r2SCAN run on Al4H3Si4Sr4 [P3m1, no. 156] finished: energy of formation = -0.51 eV/atom
r2SCAN+rVV10 run on Bi2Se4Sn [C2/m, no. 12] finished: volume = 29.6 Å³/atom
r2SCAN run on PaPt4Th2 [P-1, no. 2] finished: energy of formation = -1.21 eV/atom
perturbation theory (r2SCAN) run on AlCaHSi [P3m1, no. 156], temperature: 300, bands: hse06, carriers: holes, doping: 19 finished: electronic permittivity, as AMSET was given it = 12.1
r2SCAN+rVV10 run on CdI2-type SiS2 [P-3m1] finished: density-of-states mass of the electrons = 2.36 mₑ, electron mass in the lightest direction = 0.27 mₑ, electron mass in the heaviest direction = 4.34 mₑ, electrons' distance to the next band at their edge = 3.67 eV, density-of-states mass of the holes = 3.98 mₑ, hole mass in the lightest direction = 0.41 mₑ
r2SCAN run on IrSiTh [P-6m2, no. 187] finished: net moment = 0.00 μB/atom
r2SCAN+rVV10 run on Ba2BiF4 [R3m, no. 160] finished: volume = 22.8 Å³/atom
Boltzmann equation in r2SCAN, with In's mass set to 204.4 run on InK2Li3O4 [P-1, no. 2], temperature: 300, mass of: In, mass: 204.4 finished: share of the lattice thermal conductivity that is tunnelling between modes at 300 K by the Boltzmann equation in r2SCAN, with one element's mass changed = 25 %, share of the heat-carrying phonons' scattering that is by four-phonon collisions at 300 K by the Boltzmann equation in r2SCAN, with one element's mass changed = 17 %, free path beyond which half of the heat is carried at 300 K by the Boltzmann equation in r2SCAN, with one element's mass changed = 16.4 nm
HSE06 run on rhombohedral potassium niobium oxide [R3m, no. 160] finished: calculated least direct gap = 4.87 eV, density = 4.61 g/cm³, energy above competing phases = -54 meV/atom; vs lab value: KNbO3 (rhombic, Amm2): density = 4.64 g/cm³
r2SCAN run on Y4Ir4B7 [P1] finished: spin polarisation of the current, negative for the minority spin = 0.0 %, lowest plasma frequency of any direction = 1.68 eV, highest plasma frequency of any direction = 2.02 eV, resistivity times mean free path = 37.2 10⁻¹⁶ Ω m², resistivity times mean free path, along the best axis = 33.1 10⁻¹⁶ Ω m², resistivity times mean free path, along the worst axis = 45.1 10⁻¹⁶ Ω m²
r2SCAN run on LaO3Sb [I4mm, no. 107] finished: volume = 16.6 Å³/atom
isotropic Eliashberg theory in PBEsol run on Sc2TiN3 [P-3m1] finished: superconducting temperature by isotropic Eliashberg theory = 0.2 K
r2SCAN run on CrTiN2 [R-3m] finished: largest atomic moment = 2.23 μB, magnetisation = 0.65 T, size of the spin polarisation at Fermi level = 81 %, lead of parallel spins over the best other order = 132 meV per magnetic atom
r2SCAN+rVV10 run on AlClLa2 [I4_1/amd, no. 141] finished: calculated band gap = 0.00 eV
r2SCAN run on S3TiTl2 [P2_1/m, no. 11] finished: calculated band gap = 0.59 eV
HSE06 run on Ca7Mg5O24Te4 [R3, no. 146] finished: calculated band gap with spin-orbit coupling = 4.67 eV